Calculated properties

Fe6RhGe in P4/mmm, (113) surface by r²SCAN => specific surface energy 2.1 J/m²
(0 1 0)-oriented GaCuTeS surface in Cc, No. 9 by r²SCAN+rVV10 => specific surface energy 0.5 J/m²
Lu4Al2O9 in P21/c, (11-1) surface by r²SCAN+rVV10 => specific surface energy 1.6 J/m²
(1 1 0)-oriented Pd6HfLa surface in P4/mmm, No. 123 by r²SCAN => specific surface energy 1.6 J/m²
(0 0 1)-oriented Ni2Sc3Si3 surface in Cmcm, No. 63, NSP calculation by r²SCAN => specific surface energy 1.6 J/m²
(1 3 1)-oriented Hf6N5 surface in C2/m, No. 12 by r²SCAN => specific surface energy 1.6 J/m²
(0 0 1)-oriented RuZr3 surface in I-42m, No. 121 by r²SCAN => specific surface energy 1.7 J/m²
(10-11)-oriented YBaSi4N7 surface in P63mc, No. 186 by r²SCAN (remark: may be polar) => specific surface energy 2.1 J/m²
(0 1 0)-oriented Pb3In2Cd surface in Cmmm, No. 65 by r²SCAN => specific surface energy 0.4 J/m²
Co2VSi in Fm-3m, (111) surface by r²SCAN => specific surface energy 2.7 J/m²
(1 1 2)-oriented double perovskite ReSr2LiO6 surface in I4/m, No. 87 by r²SCAN+rVV10 => specific surface energy 0.9 J/m²
Ge19Sb4I4 in P-43n, (111) surface by r²SCAN (remark: may be polar) => specific surface energy 0.6 J/m²
Zr3PdC in Cmcm, (010) surface by r²SCAN => specific surface energy 1.8 J/m²
(1 1 3)-oriented Al2Cu5Pd surface in P-4m2, No. 115 by r²SCAN => specific surface energy 1.6 J/m²
W5Ge3 in I4/mcm, (001) surface by r²SCAN => specific surface energy 0.9 J/m²
(2 0 -1)-oriented SiSeS surface in C2/m, No. 12 by r²SCAN+rVV10 => specific surface energy 0.1 J/m²